Compound; Case; Functional; Remark; log10 of net reaction events per site per second at 250 °C, disregarding competing reactions; log10 of net reaction events per site per second at 400 °C, disregarding competing reactions; log10 of net reaction events per site per second at 550 °C, disregarding competing reactions
bare TiN(100) slab; "reaction MoO2Cl2 → MoO2Cl2* (between the inhibitors) at a full inhibitor layer of 1-hexyne (bound by BuCCH → C6H9* + ½ H2; 5.6 per nm²), less one molecule per cell,, lateral cell area 1.78 nm², under 10 Pa of gas"; transition-state theory on rev-vdW-DF2//r2SCAN+rVV10; "not checked against measurements; from a constrained structure, not a true saddle; the top may be a constrained point on the way into the layer; with estimated vibrations"; -0.3; -0.4; -0.3